Simulation summary

1. SiGe (#40), +4.5% shear strain between [001] and [010]: LDA lowest optical phonon at the zone centre (negative if imaginary) 69.59 cm⁻¹
2. arsenic selenide (As₂Se₃), atomically thin sheet, -2.4% uniaxial strain along a shortest lattice vector: GLLB-SC calculated smallest direct gap 1.588 eV